Computed values

Task: estimate the OFR2 result for Ba3RuSb2O6 [P-3m1].
Answer: density of states within about 0.4 eV of the Fermi level 0.351 states/eV per atom

Q: What does PBEsol give for AuNb2C [R3m]?
A: The elastic constant C13 is 166.5 GPa, the elastic constant C33 is 333.4 GPa, the elastic constant C44 is 61.16 GPa, the Poisson's ratio (Hill average) is 0.345, the longitudinal speed of sound in a polycrystal is 5.224 km/s and the transverse speed of sound in a polycrystal is 2.539 km/s.

Task: estimate the r2SCAN result for InCdLiSe3 [P1].
Answer: shear modulus (Hill average) 14.78 GPa, Young's modulus (Hill average) 39.23 GPa, Poisson's ratio (Hill average) 0.327, longitudinal speed of sound in a polycrystal 3.457 km/s, transverse speed of sound in a polycrystal 1.752 km/s and elastic Debye temperature 194.7 K

Task: estimate the HSE06 result for substitutional In on the Sn site (In_Sn) in SnSr2O4 [Cmce] (1 of 4 replaced).
Answer: substitution energy 3.09 eV

Task: estimate the r2SCAN result for a (100) slab of Y2MgBaO5 [Immm] (3.8 Å slab).
Answer: ionization energy 4.40 eV

Task: estimate the HSE06 result for SnAu2BaS4 [C222_1].
Answer: theoretical widest gap near the Fermi level 1.658 eV and theoretical gap between filled and empty levels 1.658 eV

Task: estimate the PBEsol result for a (110) slab of Sr5N2Se2 [C2/m] (9.2 Å slab).
Answer: ionization energy 3.57 eV

Task: estimate the r2SCAN result for a (111) slab of L12 SnNi3 (6.4 Å slab).
Answer: surface energy 1.51 J/m2

Q: What does r²SCAN+SOC give for substitutional Sr on the La site (Sr_La) (13-fold site) in CoLa6Te2 [P31m] (1 of 18 replaced)?
A: The density of states within about 0.4 eV of the Fermi level is 1.018 states/eV per atom.

Q: What does MS0 give for a neutral vacancy on the Ba sublattice (V_Ba) in In3ZnBa [I4mm] (relative to the pure elements, supercell of 25 atoms) (remark: doubtful: it includes the strain energy of another functional's geometry)?
A: The defect formation energy is 3.29 eV.

Q: What does LDA give for Pt on a lattice site (Pt_Ge) in hexagonal-diamond Ge (1 of 36 replaced) (remark: doubtful: it includes the strain energy of another functional's geometry)?
A: The substitution energy is 0.29 eV.

Task: estimate the BLYP result for a (010) surface slab of Ni3Pt3Co (thickness t ≈ 7 Å (ordered-cell indices)).
Answer: net moment 0.73 μB/atom

Task: estimate the HSE06 result for a (110) slab of RhSbO4 [I4_1md] (11.6 Å slab).
Answer: ionization energy 7.52 eV

Q: What does HISS give for F substituting for O (4-fold site) in Ba2Sc2O5 [Cm] (1 in 20) (remark: doubtful: the cell, or its vacuum, may be too small for this result)?
A: The theoretical widest gap near the Fermi level is 2.771 eV and the theoretical gap between filled and empty levels is 1.488 eV.

Q: What does r2SCAN give for substitutional Nb on the Te site (Nb_Te) in MnSc2TeO8 [Cmmm] (1 of 4 replaced)?
A: The substitution energy is -4.59 eV.

Task: estimate the r²SCAN+SOC result for the (101) surface of Ta2Al [I4/mcm] (13.9 Å film).
Answer: density of states within about 0.2 eV of the Fermi level 0.764 states/eV per atom

Task: estimate the MACE-MPA-0 (machine-learned potential) result for substitutional Ge on the Sb site (Ge_Sb) (9-fold site) in Pd2Sb [Cc] (1 of 12 replaced).
Answer: substitution energy -0.11 eV

Task: estimate the LDA result for Tl substituting for Cd in a sheet of CdBr2 (1 in 12).
Answer: ionization energy 6.26 eV

Q: What does r2SCAN give for substitutional Mg on the Zn site (Mg_Zn) in ZnRu2Cr [P4/mmm] (doped with 25% magnesium)?
A: The density of states within about 0.4 eV of the Fermi level is 0.765 states/eV per atom.

Q: What does r2SCAN give for Cu2SiTe3 [Fdd2] (remark: doubtful: it includes the strain energy of another functional's geometry)?
A: The energy of formation is -0.11 eV/atom.

Q: What does r2SCAN give for a (110) slab of AlRuMo [I4mm] (10.4 Å slab)?
A: The work function is 4.65 eV.

Q: What does LDA give for a freestanding sheet of AsSeCl?
A: The ionization energy is 6.06 eV.

Q: What does r2SCAN give for substitutional Al on the Mg site (Al_Mg) in NiMgP [P4/nmm] (1 of 16 replaced)?
A: The lattice constant a is 3.784 Å, the lattice constant c is 5.826 Å, the mean distance from the doped site to its 9 nearest neighbours is 2.626 Å and the change in volume per atom is -0.498 %.

Q: What does HSE06 give for IrCo3Ti4As4 [P-43m]?
A: The density is 8.031 g/cm³, the mean distance to the nearest neighbour is 2.419 Å, the lattice constant a is 5.624 Å, the mean distance from Ir to its 8 nearest neighbours is 2.505 Å and the mean distance from Co to its 8 nearest neighbours is 2.413 Å.